First-principles data

- Ba2La2Th2O9 in C2/m: DFT (r2SCAN) ΔEf -3.5 eV per atom
- In2AuCuHf2 in P-4m2: DFT (r2SCAN) ΔEf -0.4 eV per atom
- BaRbF3 in R-3: DFT (r2SCAN) ΔEf -3.6 eV per atom
- MoTi2Li2OF14 in I41/a: r²SCAN+rVV10 ΔEf -3.3 eV per atom
- Pt2YGe in P63/mmc: r²SCAN+rVV10 ΔEf -1.0 eV per atom
- ThOF in P4/nmm: DFT (r2SCAN) ΔEf -3.7 eV per atom
- ScCrN2 in Fd-3m: r²SCAN+rVV10 ΔEf -1.6 eV per atom
- V3Ba2K2F12 in R-3: r²SCAN+U ΔEf -3.3 eV per atom
- PbCs3I5 in I4/mcm, no spin: DFT (PBE) ΔEf -1.2 eV per atom
- La2Mg3Al in R-3m: DFT (r2SCAN) ΔEf -0.2 eV per atom
- Cr2B2O5 in P-1: r²SCAN+U ΔEf -2.3 eV per atom
- TcSb in P63/mmc: DFT (r2SCAN) ΔEf 0.1 eV per atom